crystal, method, remark, electronic reaction energy [eV], reaction free energy with each gas at 1 bar (200 °C) [eV], reaction free energy with each gas at 1 bar (300 °C) [eV], reaction free energy with each gas at 1 bar (400 °C) [eV]
reaction MoO2I2(g) + Si2H6(g) → Mo(s) + 2 SiO(g) + 3 H2(g) + 2 I(g), r2SCAN+rVV10//rev-vdW-DF2, "this method missed its lab check, putting depositions too far uphill", 5.98, 3.07, 2.50, 1.93
the reaction RuO4(g) + 4 HCHO(g) → Ru(s) + 4 CO2(g) + 4 H2(g), RPBE//rev-vdW-DF2, "this method missed its lab check, putting depositions too far uphill", -7.38, -9.17, -9.46, -9.76